Computed values

Task: estimate the HSE06 + spin-orbit coupling result for the GaAsSb (12.5% Sb)/AlGaAs (6.25% Al) interface, (001) orientation, at the in-plane lattice constant of GaAs.
Answer: CBO (Al$_{0.0625}$Ga$_{0.9375}$As relative to GaAs$_{0.875}$Sb$_{0.125}$) 0.0653 eV, VBO (GaAs$_{0.875}$Sb$_{0.125}$ relative to Al$_{0.0625}$Ga$_{0.9375}$As) 0.251 eV, calculated energy gap of GaAs$_{0.875}$Sb$_{0.125}$ 1.06 eV and calculated energy gap of Al$_{0.0625}$Ga$_{0.9375}$As 1.37 eV

Task: estimate the r2SCAN+rVV10 with HSE06 band edges result for the SiO$_2$(001) [P4$_3$2$_1$2]/kesterite-type Cu$_2$ZnSnS$_4$(001) heterointerface.
Answer: VBO (SiO$_2$ relative to Cu$_2$ZnSnS$_4$) -3.37 eV and CBO (SiO$_2$ relative to Cu$_2$ZnSnS$_4$) 2.89 eV

Q: What does r2SCAN+rVV10 give for Pm-3m YPt3(111) on Im-3m Na(100), fit 3?
A: The interface separation energy is 1.57 J/m^2, the shortest distance across the interface is 2.78 angstrom and the contact potential difference Φ(YPt$_3$) − Φ(Na) is 1.71 eV.

Task: estimate the r2SCAN+rVV10 with HSE06 band edges result for a tetragonal MoSi$_2$(001) contact to tetragonal CaO$_2$(001) (remark: this method failed a lab check: a barrier's change between two metals on one substrate).
Answer: electron barrier height 4.28 eV and hole barrier height 0.834 eV

Task: estimate the r2SCAN+rVV10 result for hexagonal Zr$_5$Ge$_3$(10-10)/hexagonal MoSe$_2$(0001).
Answer: shortest distance across the interface 2.67 angstrom and interfacial dipole -0.894 eV

Q: What does r2SCAN+rVV10 with HSE06 band edges give for the tetragonal CuGaSe$_2$(101)/cubic InP(110) heterointerface?
A: The VBO (CuGaSe$_2$ relative to InP) is 0.191 eV and the CBO (CuGaSe$_2$ relative to InP) is 0.173 eV.

Task: estimate the r²SCAN result for a film of Pt$_3$Cd on Al$_2$O$_3$ (remark: a learned potential made the glass; this method failed a lab check: effective work function on HfO₂).
Answer: effective metal work function 4.79 eV

Q: What does r2SCAN+rVV10 with HSE06 band edges give for the tetragonal BaWO$_4$(101)/TiO$_2$(101) [P4$_2$/mnm] heterointerface?
A: The VBO (BaWO$_4$ relative to TiO$_2$) is -1.01 eV and the CBO (BaWO$_4$ relative to TiO$_2$) is 1.83 eV.